At the r²SCAN level, monoclinic LaAsO3 [#11] shows an electric field gradient Vzz at La of 7.04 ×10²¹ V/m², an asymmetry parameter of the electric field gradient at La of 0.79, a magnitude of the La quadrupole coupling constant of 35.1 MHz, a highest zero-field quadrupole resonance frequency of the La nuclei of 7.02 MHz, an electric field gradient Vzz at As of -26.7 ×10²¹ V/m² and an asymmetry parameter of the electric field gradient at As of 0.12.

At the r2SCAN+U level, cubic Ra2MnPuO6 [#225] shows a mean atomic volume of 14.7 Å³/atom.

According to r2SCAN+rVV10 shifted to the HSE06 gap, tetragonal Cs2IrBrCl5 [#107] has an ordinary index no at 589 nm (E ⊥ c) of 1.91 and a refractive index nc at 589 nm of 2.10.

According to r²SCAN, hexagonal Ti4AlGeN2 [#187] has a modulus of rigidity (G) of 119 GPa, an E of 290 GPa, a lateral contraction ratio ν of 0.22, a crystal density of 5.14 g/cm^3, a bulk modulus B of 174 GPa and a universal elastic anisotropy (AU) of 0.08.

According to r²SCAN, AgTaF6 [R-3] has a hydrostatic pressure coefficient of the energy gap of -95.0 meV/GPa, a calculated band-gap deformation potential dE_g/d ln V of 1.02 eV, a calculated rate of change of the minimum vertical gap with the natural logarithm of volume of 1.09 eV and a bulk modulus B of 10.8 GPa.

At the r2SCAN+rVV10 level, orthorhombic potassium calcium bromide [#63] shows an average Bader volume of K of 21.4 Å^3, an average Bader volume of Ca of 13.7 Å^3 and an average Bader volume of Br of 40.6 Å^3.

According to r²SCAN, Zr4CoCuP2 [Pm] has a distance between the nearest copper and phosphorus atoms of 2.33 Å, a distance between the nearest cobalt and phosphorus atoms of 2.34 Å, a distance between the nearest zirconium and cobalt atoms of 2.63 Å and a distance between the nearest zirconium and phosphorus atoms of 2.68 Å.

According to r²SCAN, orthorhombic NbV3W2 [#65] has a Nb 4d contribution to N(EF) in states per eV per Nb atom of 0.93, a V 3d contribution to N(EF) in states per eV per V atom of 1.28 and a W 5d contribution to N(EF) in states per eV per W atom of 0.73.

At the r2SCAN+rVV10 level, cubic Rb2LiAmBr6 [#225] shows a CBM effective mass of 4.10 mₑ.

At the r²SCAN level, monoclinic Mn3CoB4 [#6] shows a net spin moment of 0.84 μB/atom.

At the r2SCAN+rVV10 level, monoclinic Rb2CeNdSe4 [#10] shows an occupation n_4p per Rb atom of 6.0, a centroid of the occupied Rb 4p PDOS (E_VBM = 0) of -11.64 eV, an occupation n_5d per Ce atom of 1.7, an occupation n_4f per Ce atom of 1.2, a centroid of the occupied Ce 4f PDOS (E_VBM = 0) of -0.20 eV and an occupation n_5d per Nd atom of 1.8.

At the r²SCAN level, orthorhombic MgTi3N [#63] shows an E_f of -0.77 eV atom⁻¹.

At the r²SCAN level, trigonal EuB12H12 [#159] shows a magnetic polarization J of 0.34 T.

At the r²SCAN level, hexagonal Y3Mg3PdPtCu [#174] (remark: metallic, and in good metals electrons carry most of the heat) shows a B/G of 3.12, a longitudinal sound velocity of 4.21 km s⁻¹, a shear sound velocity of 1.99 km s⁻¹, an average sound velocity of 2.24 km s⁻¹, a Debye temperature TD of 241 K and a minimum lattice thermal conductivity of 0.59 W/mK.

At the r²SCAN level, Li2PuN2 [P-3m1] shows a mean atomic volume of 11.6 Å³/atom.

At the r2SCAN+U level, TlUCl4 [C2/c] shows an average partial charge on thallium by Bader partitioning of 0.80 e, an average partial charge on uranium by Bader partitioning of 2.05 e and an average partial charge on chlorine by Bader partitioning of -0.71 e.